With r2SCAN+U, we obtain for La2CoHfO6 (P21/c) an electron mass (along b) of 16 m_e and an electron mass (at 20° from the normal to the bc plane) of 45 m_e.